Computed values

Compound & Space group & Method & Result \\
\hline
orthorhombic CoPdO4 & Imm2, #44 & r²SCAN+U & magnetic polarization J 0.59 T; spin polarisation P(EF) -88 % \\
K2Ni(CO3)2·4H2O & P21/c & r²SCAN+U+rVV10 & magnetic polarization J 0.10 T \\
monoclinic CdMnH2F8 & C2/m, #12 & r²SCAN+U+rVV10 & magnetic polarization J 0.25 T \\
monoclinic Tl2Cu2CrSe4 & C2/m, #12 & r2SCAN & magnetic polarization J 0.16 T; spin polarisation P(EF) 12 % \\
trigonal KMgNpCl6 & P-31c, #163 & r²SCAN+U & magnetic polarization J 0.17 T \\
cubic Ni3Cu & Pm-3m, #221 & r2SCAN & magnetic polarization J 0.47 T; spin polarisation P(EF) -62 % \\
tetragonal IrPd4Pt15 & P4/mmm, #123 & r2SCAN & magnetic polarization J 0.15 T; spin polarisation P(EF) -8 % \\
LaScAs & P4/nmm & r²SCAN+rVV10 & magnetic polarization J 0.15 T; spin polarisation P(EF) 55 % \\
trigonal Nb4VMo & P-3m1, #164 & r2SCAN & magnetic polarization J 0.12 T; spin polarisation P(EF) -14 % \\
tetragonal Li2AcUF8 & I-4, #82 & r²SCAN+U & magnetic polarization J 0.21 T \\
trigonal Ba3Gd2IrO9 & P-3m1, #164 & r2SCAN & magnetic polarization J 0.54 T \\
orthorhombic FePd5Pt2 & Pbam, #55 & r2SCAN & magnetic polarization J 0.57 T; spin polarisation P(EF) -32 % \\
orthorhombic BaNiPu2N4 & Cmcm, #63 & r2SCAN & magnetic polarization J 0.58 T; spin polarisation P(EF) 100 % \\
triclinic CuMnO3 & P-1, #2 & r²SCAN+U & magnetic polarization J 0.48 T \\
triclinic KSn2MoF8 & P-1, #2 & r²SCAN+U & magnetic polarization J 0.18 T \\
orthorhombic VGe2 & Fddd, #70 & r2SCAN & magnetic polarization J 0.20 T; spin polarisation P(EF) 43 % \\